According to r2SCAN+rVV10, initially clean a-InGaZnO4 with substitutional S_O at an areal density of 0.9 nm⁻² (1.16 nm² cell) (remark: one patch of a glass that a learned potential made) has a pre-modification mean Bader charge of surface Zn that becomes bonded to 1 added S of 1.30 e, a mean atoms-in-molecules (AIM) Bader charge after the modification for surface Zn having 1 added S in its coordination shell of 1.17 e, a mean Zn–O back-bond length before modification, for back bonds that stay intact, surface Zn bonded to 1 of the added S of 1.970 angstrom and an avg. Zn-O back bond length, modified surface, intact bonds, surface Zn with 1 added S of 1.970 angstrom.
According to vdW-DF2, RuCp2 adsorbed on bare Pd(111) (coverage 0.95 per nm², intact) (remark: the same calculation in r2SCAN+rVV10 missed its lab check) has an energy of adsorption, negative when adsorption is favorable of -0.64 eV.
According to RPBE on rescaled r2SCAN geometries, a freestanding 0.43-nm-diameter nanowire oriented along the [100] direction of cubic iridium [Fm-3m, #225] (4 atoms per repeat) (remark: this method missed its lab check on elements' work functions) has a WF of 4.73 eV.
According to r2SCAN on r2SCAN+rVV10 geometries, Mg substituting for Hf at the 180° domain wall on (010) in ferroelectric orthorhombic (Pca2_1) Hf0.5Zr0.5O2 (with the tetragonal pattern reversed and the polar layers in register, which is locally Pbca, cations ordered in planes that alternate along c, charge -2, defect at (0, 0, 0) of the non-polar parent's cell, one defect per 53 Å² of wall) (remark: not checked against measurements; uncorrected for its images' field, which can attract the wall) has a binding energy of the defect to the domain wall, positive for attraction of 0.040 eV and an absolute value of the defect energy difference between the two domains of 0.001 eV.
According to DD-r2SCAN, a Rh_Zr center in baddeleyite (zirconia) (net spin 3 μB at charge +2 and 2 μB at charge +1) (remark: the same atoms are lower as another defect; the host itself traps this carrier about as well) has a (2+/1+) level relative to the valence band maximum of 0.84 eV and a (2+/1+) level's depth below the conduction band minimum of 5.17 eV.
According to HSE06-D3(BJ)//r2SCAN+rVV10, the reaction O-[C3H9Si]* + MoCl5 → O-MoCl4* + [C3H9Si]Cl at a full inhibitor layer of (dimethylamino)trimethylsilane (bound by SiMe3(NMe2) + H* → SiC3H9* + C2H7N; 3.4 per nm²) on non-crystalline TiO2 with 4.1 surface OH groups per square nanometer (1.46 nm² cell) (remark: not checked against measurements; a surface atom is drawn up, over an unknown barrier; an unconfirmed saddle; one patch of a glass that a learned potential made; other bonds change too) has a saddle-point energy relative to the isolated reactants of 0.20 eV and a surface reaction barrier starting from the adsorbed state of 0.86 eV.
At the optB88-vdW//rev-vdW-DF2 level, HCO adsorbed on Ru(10-15) precovered with 0.6 cymene per nm² (1.69 nm² cell, cymene: p-cymene) (remark: the same calculation in rev-vdW-DF2 missed its lab check on clean surfaces; the search may have missed a lower arrangement of the layer; the clean surface's cell may differ in width) shows an adsorption energy relative to that on the clean surface (positive = destabilized) of -0.04 eV.
According to r2SCAN+rVV10, the ligand transfer F* + BBr3 → Br* + BFBr2, which hands Br to a top Ga atom (originally bonded to 3 F and 2 O) on fluorinated beta-Ga2O3(010), 11.6 F/nm² (1.37 nm² cell) (remark: the surface is metastable, as it has a lower form) has a zero-point correction to the adsorption energy before reaction of 0.03 eV.
At the r2SCAN ΔSCF level, a Cu_i center in zinc blende SiGe (an ordered alloy, charge +1, atom: Si with 4 Ge at 2.40 to 2.44 Å and 1 Cu at 2.46 Å, 2.5 Å from the defect) (remark: such values missed their lab check; one k-point can split like atoms by about 0.3 eV; the frozen core may make Si's shifts 10 to 20% too large) shows a Si 2p core-level shift (CLS) referenced to the ideal bulk crystal of 0.39 eV, an initial-state term of ΔE_B(Si 2p) (defective minus perfect crystal) of 0.43 eV and a ΔE_B(Si 2p) due to final-state effects (vs. the pristine host) of -0.04 eV.
According to r²SCAN, Si (Fd-3m) with C on 3.12% of the Si sites (1.5×10²¹ cm⁻³) (periodic array of neutral dopants, at the undoped r2SCAN lattice, site symmetry -43m) (remark: not checked against measurements) has a mean nearest-neighbour distance of carbon of 2.027 angstrom, a magnitude of the C off-centring from the lattice site of 0.00 angstrom and a ⟨d_NN⟩ of the replaced atom in the pure host of 2.357 angstrom.
At the r²SCAN level, wurtzite AlN with Li on 8.33% of the cation sites and Si on 16.7% of the cation sites (stress-free, one quasi-random Al36Si8Li4N48 cell, single domain) (remark: not checked against measurements) shows an elastic stiffness constant C11 of 380 GPa, an elastic stiffness constant C12 of 124 GPa, an elastic stiffness constant C13 of 95 GPa, an elastic stiffness constant C33 of 368 GPa and an elastic stiffness constant C44 of 117 GPa.
At the RPBE at r2SCAN's lattice level, C on O's site next to In on Hf's site in monoclinic HfO2 [P21/c] (charge +3, at a 3-fold site of O, C1 symmetry, local vibrational mode: the 3rd highest of 3) (remark: its lab check passed, but had no case like this; the structure may be metastable in r2SCAN) shows a harm. freq. of 863 cm⁻¹.